gas-phase reaction MoOCl4 + Si(OCH3)(OSiH3)3 → MoO(CH3O)Cl3 + SiCl(OSiH3)3, second reactant: a molecular model of a methoxy group; surface modeled: silica by ωB97M-V//ωB97X-D3(BJ) (remark: not checked against measurements) -> ΔG of reaction at 100 °C and 1 bar -22.8 kJ mol⁻¹, ΔG of reaction at 200 °C and 1 bar -22.8 kJ mol⁻¹, ΔG of reaction at 300 °C and 1 bar -22.9 kJ mol⁻¹, ΔG of reaction at 400 °C and 1 bar -23.0 kJ mol⁻¹